Computed values

r2SCAN run on ScPtZn in Cmcm finished: nearest neighbours (Zn–Zn) = 2.62 Å, nearest neighbours (Pt–Zn) = 2.65 Å, nearest neighbours (Sc–Pt) = 2.75 Å
HSE06 run on Ag₂CdSnS₄ in I-42m, fluorine-on-sulfur substitution (remark: further charges may be stable) finished: transition level above valence band (+1/-1) = 1.21 eV, transition level below conduction band (+1/-1) = 0.10 eV
HSE06 run on cubic scandia in Ia-3, magnesium-on-scandium substitution finished: transition level above valence band (0/-1) = 0.71 eV, transition level below conduction band (0/-1) = 4.99 eV
r2SCAN run on Ba₂SmReO₆ (110) in Fm-3m, terminated by 2 O over Ba₂SmReO₂ finished: tensile surface stress averaged over directions = -0.1 N/m
r2SCAN run on HfMn₆Sn₆ in P6/mmm, Al at infinite dilution (remark: it replaces Sn; with a chemical potential of 0.0 eV for the replaced atom) finished: heat of solution from its element = -0.35 eV
HSE06 run on BaGe2As2 in P42mc, interstitial H finished: transition level above valence band (+1/-1) = 0.53 eV, transition level below conduction band (+1/-1) = 0.17 eV
r2SCAN with HSE06 band edges run on monoclinic zinc metasilicate pyroxene, lithium-on-zinc substitution, atomic position 4e: 0, 0.77, 0.25 (remark: further charges may be stable) finished: transition level above valence band (0/-1) = 1.55 eV, transition level below conduction band (0/-1) = 4.00 eV
r2SCAN with HSE06 band edges run on Zn₅SeS₄ in I-4m2, sulfur self-interstitial finished: zero phonon line (electron capture at charge +1) = 2.51 eV, relaxation energy (electron capture at charge +1) = 0.42 eV, mean phonon energy (electron capture at charge +1) = 34 meV, lower bound on the Huang Rhys factor (electron capture at charge +1) = 12.6, classical barrier to nonradiative capture (electron capture at charge +1) = 2.58 eV, emission peak if radiative (electron capture at charge +1) = 2.09 eV